Task: estimate the PBE0-D3(BJ)//ωB97X-D3(BJ) result for the appearance of O⁺ from gaseous ReO2Cl3 under electron impact (co-products: ReOCl3 + 2 e⁻) (remark: not checked against measurements).
Answer: thermochemical threshold energy at 0 K 18.21 eV

Q: What does PBE0-D3(BJ)//ωB97X-D3(BJ) give for the reaction SiH2FBr(g) + e⁻ → SiH2F(g) + Br⁻(g) (remark: not checked against measurements)?
A: The thermochemical threshold energy at 0 K is 0.80 eV.

Task: estimate the r2SCAN-D4//ωB97X-D3(BJ) result for the gas-phase dissociative ionization e⁻ + YH3 → YH2⁺ + H + 2 e⁻ (remark: not checked against measurements).
Answer: thermochemical threshold energy at 0 K 9.16 eV

Q: What does r2SCAN-D4//ωB97X-D3(BJ) give for electron-impact ion-pair formation from gas-phase InCl2(OCH2CF3) yielding InCl2⁻ and rearranged OCH2CF3⁺ (remark: not checked against measurements)?
A: The thermochemical threshold energy at 0 K is 7.67 eV.

Q: What does B2GP-PLYP-D3(BJ)//ωB97X-D3(BJ) give for the gas-phase dissociative ionization e⁻ + SnCl3(OSiH3) → SnCl3 + SiH3O⁺ (rearranged) + 2 e⁻ (remark: not checked against measurements)?
A: The thermochemical threshold energy at 0 K is 9.98 eV.

Q: What does CCSD(T)//ωB97X-D3(BJ) give for the electron-induced dipolar dissociation of gaseous CH2BrI into I⁻ and CH2Br⁺ (remark: not checked against measurements)?
A: The thermochemical threshold energy at 0 K is 7.72 eV.

Q: What does r2SCAN-D4//ωB97X-D3(BJ) give for the gas-phase dissociative electron attachment e⁻ + MoO2Cl2(NMe3) → MoOCl2(NMe3)⁻ + O (remark: not checked against measurements)?
A: The thermochemical threshold energy at 0 K is 5.15 eV.

Q: What does ωB97M-V//ωB97X-D3(BJ) give for dissociative electron ionisation of isolated AlF(OH) (products: AlF, OH⁺, 2 e⁻) (remark: not checked against measurements)?
A: The thermochemical threshold energy at 0 K is 16.06 eV.